crystal	space group	system	theory	remark	result
hexagonal SiC	P6_3mc	interstitial He at the Si core of the vacancy-type Frank partial dislocation, 4H polytype, b = 1/4[0001], line direction ⟨11-20⟩, fault plane (0001), lowest-energy core found, one defect every 12.3 Å along the line	dielectric-dependent r2SCAN hybrid on r2SCAN geometries	the same calculation in r2SCAN missed its lab check in Si; the clean core has a lower form, which was corrected for	defect–dislocation binding energy for q = 0, positive for attraction 1.41 eV
cubic Si	Fd-3m	Si-site Mg impurity at the 90-degree Shockley partial dislocation, Burgers vector 1/6⟨112⟩, line along ⟨110⟩, glide plane (111), core structure: glide set, with the single-period reconstruction, one defect per 15.4 Å of line	HSE06 on r2SCAN geometries	the same calculation in r2SCAN missed its lab check	dislocation binding energy for a Fermi level 0.1 eV above the valence band maximum, positive if attractive 1.55 eV; dislocation binding energy for a Fermi level 0.98 eV above the valence band maximum, positive if attractive 1.23 eV
cubic InP	F-43m	Cu interstitial at the P-core 30° Shockley partial dislocation, Burgers vector 1/6⟨112⟩, line along ⟨110⟩, glide plane (111), core structure: glide set, with its core atoms paired along the line, one defect per 16.7 Å of line	dielectric-dependent r2SCAN hybrid on r2SCAN geometries	the same calculation in r2SCAN missed its lab check in Si; includes the potential of a charged line, which depends on the cell	defect–dislocation interaction energy at EF = Eg/2 above the VBM, attraction counted as positive, charge -1 at the core and +1 in bulk 0.80 eV
cubic GaAs	F-43m	O interstitial at the Ga-core 90° Shockley partial dislocation, Burgers vector 1/6⟨112⟩, line along ⟨110⟩, glide plane (111), core structure: glide set, with the double-period reconstruction, one defect per 16.0 Å of line	HSE06 on r2SCAN geometries	the same calculation in r2SCAN missed its lab check in Si; includes the potential of a charged line, which depends on the cell	dislocation binding energy for a Fermi level 0.45 eV above the valence band maximum, positive if attractive 2.01 eV; dislocation binding energy for a Fermi level 1.19 eV above the valence band maximum, positive if attractive 1.37 eV
GaN	P63mc	interstitial Na at the threading screw (c-type) dislocation, Burgers vector [0001], line along [0001], lowest core structure found, one defect per 10.4 Å of line	HSE06 on r2SCAN geometries	the same calculation in r2SCAN missed its lab check in Si	defect–dislocation binding energy for q = +1, positive for attraction 1.71 eV